crystal & symmetry & functional & E_f [eV atom⁻¹] \\
\hline
V₂W₂O₁₁ & #12 & r2SCAN+U & -2.22 \\